First-principles data

According to r2SCAN+rVV10, an I atom (in H2ISi; bonded to Si) of reacted SiH2I2 (split into H2ISi (on As) and I (on Ga)) on clean GaAs(110) (surface coverage 0.74 nm⁻²) (remark: other products may be lower) has a r(I-Si) of 2.49 Å and a height h above the top non-H atom of the adsorbate-free slab of 1.9 Å.

At the r2SCAN+rVV10 level, an I atom (in a molecule with no bond to the surface; bonded to Si; one of 4 alike) of intact adsorbed SiI4 on OH-terminated amorphous SiO$_2$ (4.1 OH nm⁻²) (surface coverage 0.69 nm⁻²) (remark: one small patch, and a learned potential made the glass; the surface is metastable, as it has a lower form) shows a r(I-Si) of 2.42 Å and a height h above the top non-H atom of the adsorbate-free slab of 2.2 Å.